AgCuZn3(11-20) slab (P3m1, trigonal), film thickness 4.2 Å | DFT-PBE (remark: doubtful) | N(E) within ~0.2 eV of EF 0.440 states/eV per atom
WRu3 (P6_3/mmc, hexagonal) | rVV10 | N(E) within ~0.2 eV of EF 1.033 states/eV per atom
ordered W0.5Mo0.5Si2(100) slab (Cmmm, orthorhombic), film thickness 9.0 Å | WC | N(E) within ~0.2 eV of EF 0.468 states/eV per atom
TaWN2(100) slab (Imm2, orthorhombic), film thickness 7.3 Å | DFT (r2SCAN) | N(E) within ~0.2 eV of EF 0.408 states/eV per atom